First-principles data

Calculations on the Mn_Co defect (site 1 of 3) in Ru2RhCo3Al6 (P1, no. 1) (1 in 9) with DFT-r2SCAN (remark: doubtful: the cells may be in different spin or electronic states, so their differences needn't come from the stated change) yield a substitution energy E_sub of 0.10 eV.
Calculations on Pb substituting for Ge in Fe3Ge (Pm-3m) (1 in 8) with DFT-PBEsol yield a substitution energy E_sub of 2.55 eV.
Calculations on the P_Si defect in GeSiC3 (R-3m, no. 166) (1 in 8) with DFT-PBEsol yield a substitution energy E_sub of 1.19 eV.
With DFT-PBEsol, we obtain for the Bi_Te defect (next to 2 Pb and 4 Sn) in PbSnSTe (P1, no. 1) (1 in 8) a substitution energy E_sub of 1.24 eV.
Calculations on the Mn_Fe defect in barium iron tantalate (Ba2FeTaO6) (Fm-3m, no. 225) (1 in 4) with r2SCAN+rVV10 (remark: not the ground state) yield a substitution energy E_sub of -0.93 eV.
Calculations on the Mn_Ni defect (next to 9 Ni and 3 Si) in Ni5Si (P-62m, no. 189) (1 in 30) with DFT-r2SCAN (remark: doubtful) yield a substitution energy E_sub of -0.46 eV.
Calculations on the Se_C defect (site 2 of 2) in silver(I) dicyanamide (AgC2N3) (Pnma, no. 62) (1 in 16) with OFR2 (remark: doubtful: it includes the strain energy of another functional's geometry) yield a substitution energy E_sub of 1.82 eV.
Calculations on Te substituting for Si (site 1 of 2) in SiO2 (P212121) (1 in 8) with DFT-PBEsol (remark: doubtful: it relaxed to a cell whose proportions differ from the given one's by over 8%) yield a substitution energy E_sub of 6.80 eV.
With DFT-r2SCAN, we obtain for the In_Si defect (10-fold site) in pentatantalum trisilicide (Ta5Si3) (Fmmm, no. 69) (1 in 12) a substitution energy E_sub of 1.92 eV.
With TM, we obtain for Sb substituting for Si in Zr3GeSi (C2/m) (1 in 6) (remark: doubtful: it includes the strain energy of another functional's geometry) a substitution energy E_sub of 0.69 eV.
With DFT-PBEsol, we obtain for the Fe_Pb defect in tetragonal perovskite lead titanium oxide (1 in 8) (remark: doubtful) a substitution energy E_sub of 1.76 eV.
With DFT-PBEsol, we obtain for Ti substituting for Nb in Ta2NbSb (P42/mmc) (1 in 8) a substitution energy E_sub of -0.06 eV.
Calculations on the Cd_Ga defect (next to 8 Ir and 4 V) in VIr4Ga3 (C2/m, no. 12) (1 in 12) with DFT-r2SCAN yield a substitution energy E_sub of 1.57 eV.
With r2SCAN+rVV10, we obtain for the N_O defect (next to 2 Te) in rubidium tellurate (Rb2TeO4) (I4/mmm, no. 139) (1 in 20) a substitution energy E_sub of 4.58 eV.
With DFT-HSE06, we obtain for the Ga_Al defect in HfRhPtAl (I-4m2, no. 119) (1 in 8) a substitution energy E_sub of 0.38 eV.
Calculations on Sn substituting for Tl in KTlSe3 (Cmc21) (1 in 8) with PET-OMat-S (machine-learned potential) yield a substitution energy E_sub of 0.36 eV.
With r2SCAN+D3(BJ)-ATM, we obtain for the Hg_Cd defect (site 1 of 3) in Cd3SbBr3 (Pm, no. 6) (1 in 12) a substitution energy E_sub of 0.59 eV.
Calculations on the Cu_Ni defect in NiIn2Te4 (I-4, no. 82) (1 in 5) with DFT-HSE06 (remark: doubtful: the cells may be in different spin or electronic states, so their differences needn't come from the stated change) yield a substitution energy E_sub of -1.31 eV.
With DFT-r2SCAN, we obtain for the Si_P defect (site 2 of 2) in Ga6P5As (P31m, no. 157) (1 in 15) (remark: doubtful) a substitution energy E_sub of 1.93 eV.
Calculations on the Ge_Sn defect in K2PbSn2Se4 (C2/m, no. 12) (1 in 12) with PET-OMAD-S (machine-learned potential) yield a substitution energy E_sub of 0.26 eV.
Calculations on C substituting for N (site 1 of 2) in Sc10Ge4N3 (I4/mmm) (1 in 6) with SevenNet-l3i5 (machine-learned potential) yield a substitution energy E_sub of 2.62 eV.
Calculations on the Ag_Cd defect in CdZn3Se3Te (R3m, no. 160) (1 in 4) with DFT (LDA) (remark: doubtful: it includes the strain energy of another functional's geometry) yield a substitution energy E_sub of 1.38 eV.
Calculations on the In_Sn defect (next to 6 S) in Sn3PtS7Se (Cm, no. 8) (1 in 6) with DFT-HSE06 (remark: doubtful: it includes the strain energy of another functional's geometry) yield a substitution energy E_sub of 0.95 eV.
Calculations on the Hg_Ga defect (next to 4 As) in Ga3Al3P4As2 (P-4m2, no. 115) (1 in 12) with DFT-PBEsol yield a substitution energy E_sub of 1.53 eV.